## ZrCo4Au (space group F-43m), Al replacing Co (Al_{Co}), site fraction 1/16
HSE06 results
substitution energy E_sub: -0.74 eV

## TaW4S8Se2 (space group Cm), sheet, 2 layers
HISS results
workfunction: 6.01 eV

## ScNi2Al2 (space group P4/nmm)
MS-B86bl results
average DOS within approximately ±0.4 eV of the Fermi level: 0.633 states/eV per atom

## Hf6CuAs2 (space group P-62m), (10-10)-oriented surface, 6.3 Å thick
r2SCAN results
average nearest-neighbour interatomic distance: 2.709 angstrom
slab thickness between the outermost nuclei: 4.761 angstrom
min. internuclear distance: 2.629 angstrom

## V4Pd (space group Fmmm), (100) surface, 7.7 Å film
HSEsol results
average DOS within approximately ±0.2 eV of the Fermi level: 0.746 states/eV per atom

## Sc2Pd2Ge3 (space group Cmcm)
HSE06 results
average DOS within approximately ±0.4 eV of the Fermi level: 0.361 states/eV per atom

## Ta5Mo4 (space group I4/mmm), (110)-oriented surface, 13.6 Å thick
LDA results
average DOS within approximately ±0.2 eV of the Fermi level: 0.808 states/eV per atom

## MgRh4Zn3 (space group R-3m), (11-20)-oriented surface, 6.4 Å thick
PBEsol results
average DOS within approximately ±0.2 eV of the Fermi level: 0.964 states/eV per atom